Calculated properties

With PBEsol, we obtain for the band of the Si-H stretch of SiH3 bonded to Ge (2 modes per cell) at the reacting site after the step SiH4(g) → SiH3* + H* (at two bonded surface atoms (bare Ge and bare Ge)) on otherwise H-covered Si(110) (1.3 nm² cell) (remark: not checked against measurements; the product may have lower forms; rough, from few k-points) an absolute IR intensity A per cell (E ∥ surface, both directions summed) of 120 km/mol.
Calculations on the B_Si defect in hafnon (HfSiO4) (charge 0, spin 1/2, about Cs symmetry, nucleus: O with 1 B at 1.63 Å and 2 Hf at 2.30 to 2.37 Å, with the most spin) with HSE06 yield a ¹⁷O HFC principal value Aii (lowest in magnitude) of 73.9 MHz, an intermediate-magnitude principal value of the ¹⁷O hyperfine tensor of 74.4 MHz, an oxygen-17 hyperfine interaction tensor eigenvalue farthest from zero of -309 MHz and a core correction A1c to the ¹⁷O Fermi-contact hyperfine coupling of 109 MHz.
Calculations on polar o-ZrO2 with 6.25% of the cations replaced by Gd and 1.56% of the O sites left vacant as compensation ((001) film at +1% biaxial strain, one quasi-random Zr30Gd2O63 cell, uniform polarization reversal with the polar and spacer layers swapping roles) with r2SCAN+rVV10 (remark: 4f levels left out) yield a volume per cation at the transition state of 34.86 Å³ and a calculated band gap (at the transition state) of 4.31 eV.
Calculations on the (C_N–C_Si) defect complex in beta-Si3N4 (P63/m, no. 176) (charge -3, C1 symmetry) with r2SCAN (remark: further local modes may be missing) yield a C–C bond length at the defect of 1.373 Å and a total spin magnetic moment of 0 μB.
With PBEsol, we obtain for monoclinic (P21/c) ZrO2 with Sn on 6.25% of the cation sites (stress-free, one quasi-random Zr30Sn2O64 cell) (remark: not checked against measurements) a calculated band gap (counting any defect levels) of 3.37 eV.
Calculations on a pair of neutral Be and Ni atoms in vacuum (lowest electronic state found, relative to the separate atoms) with scalar-relativistic PBE0 (remark: not checked against measurements) yield an E_int at R = 0.1 Å of 8024.9 eV, an E_int at R = 0.125 Å of 5602.9 eV, an E_int at R = 0.15 Å of 4091.3 eV, an E_int at R = 0.2 Å of 2349.3 eV, an E_int at R = 0.25 Å of 1440.3 eV and an E_int at R = 0.3 Å of 932.9 eV.
Calculations on an In adatom on Ru(0001) with transition-state theory on PBEsol with r2SCAN+rVV10's prefactor (remark: the same calculation in r2SCAN+rVV10 missed its lab check on barriers; only a scale, as the barrier is under 3 kT) yield a hopping rate per path in the easiest direction at 100 °C of 1.2e+11 s⁻¹, a hopping rate per path in the easiest direction at 250 °C of 2.3e+11 s⁻¹ and a hopping rate per path in the easiest direction at 400 °C of 3.4e+11 s⁻¹.
Calculations on slip along [001] on the (010) plane of tetragonal TiO2 (P42/mnm, no. 136) (between atomic planes 0.90 Å apart) with LDA on r2SCAN geometries (remark: not checked against measurements; the crystal is soft or unstable, so it depends on the cell's height) yield an unstable stacking fault energy γ_usf with in-plane relaxation also allowed of 1527 mJ/m².
Calculations on interstitial H in non-crystalline InGaZnO4 (168-atom sample no. 7, Fermi level at the conduction band minimum, against ½H2) with DD-PBE0 (remark: a learned potential made the glass; not checked against measurements) yield an E_f at the most stable site (q = +1) of -0.63 eV and a most-stable-site formation energy (charge -1, only hydridic H counted at -1) of 0.25 eV.
Calculations on an O atom (bonded to 3 Ga; 2.22 Å from the defect) at an O vacancy holding one H (charge -1; as H on metal; the missing O was bonded to 3 Ga; nearest metals Ga at 1.4 Å, Ga at 1.6 Å, Ga at 2.2 Å, Ga at 3.4 Å and Zn at 3.4 Å) in a-Ga-Zn-O (cation ratio Ga:Zn = 2:1) with r2SCAN (remark: such values missed their lab check; a learned potential made the glass; metals trap two of the electrons, and in HSE06 such forms are almost never as stable as charge +1) yield a ¹⁷O quadrupole coupling C_Q (eQV_zz/h) of 6.18 MHz and an asymmetry parameter η of the electric field gradient tensor of 0.49.
With r2SCAN+rVV10, we obtain for a free-standing (111) film of 3 cation layers cut from polar orthorhombic (Pca21) HfO2 (polar axis c, with 4 H2O taken up on each face and 1 × (H⁺ taken off on the positive face and H⁺ added on the negative face) per 45 Å² cell) (remark: not checked against measurements) a (d_1,2 − d_bulk)/d_bulk for cation planes numbered from the +P face of 0.1 % and a (d_2,3 − d_bulk)/d_bulk for cation planes numbered from the +P face of -0.3 %.
Calculations on the dissociation of PdOCl into PdO and Cl in the gas phase with B2GP-PLYP-D3(BJ)//ωB97X-D3(BJ) (remark: not checked against measurements) yield a bond dissociation energy at 0 K of 3.08 eV.
Calculations on the reaction of liquid water with Si(GeH3)F2-H (a cluster model of SiGe) that breaks the Si-H bond (3 further explicit waters, in pure water, associative path) with ωB97M-V/SMD//B3LYP-D4 (remark: this method missed its lab check) yield a ΔEel(separated reactants → reactant complex) of -24.8 kJ mol⁻¹, an electronic energy of TS1 (Si–O bond formation and 2 H transfers) relative to the separated reactants of 2.4 kJ mol⁻¹, a ΔE_elec of the intermediate (adduct) vs. separated reactants of -26.8 kJ mol⁻¹, an electronic energy of the second transition state (Si–H bond breaking with hydrogen transfer) with respect to the isolated reactants of 28.8 kJ mol⁻¹ and an electronic energy of the product complex relative to the isolated reactants of -98.5 kJ mol⁻¹.
With TASK on r2SCAN geometries, we obtain for 3C-SiC (space group F-43m) with 1.56% of the C atoms replaced by As (7.6×10²⁰ cm⁻³) (periodic array of neutral dopants, at the undoped r2SCAN lattice, no spin-orbit coupling) (remark: not checked against measurements; the Fermi level is uncertain) a Fermi level position with respect to the conduction band edge (EF − Ec) of 0.415 eV.
With HSE06-D3(BJ)//r2SCAN+rVV10 with a CCSD(T) cluster correction, we obtain for the etch step (*O)2Si(CH3)2 + HCl(g) → (*O)SiCl(CH3)2 + *OH (HCl breaking the Si-O back bond) on amorphous SiO2 with 4.1 Si-CH3 per nm² (at the Si that starts bonded to O at 1.64, O at 1.65, C at 1.84 and C at 1.85 Å, whose 1.65 Å bond breaks, 1.45 nm² cell) (remark: not checked against measurements; may include the release of crowding strain; one patch of a glass that a learned potential made; one site of one small amorphous model) an energy of reaction (infinitely separated reactants to product) of 0.46 eV.
With r2SCAN+rVV10 + spin-orbit coupling, we obtain for Sn-site Ge in free-standing 1T-SnSe2 single layer (remark: depends on the cell's size; one charge is never the lowest in HSE06 (negative U); such values missed their lab check) a charge-state transition level (+/0) referenced to the VBM of -0.68 eV, a charge-state transition level (+/0) under the CBM of 1.75 eV and a defect level ε(+1/0) with respect to the vacuum level of -6.97 eV.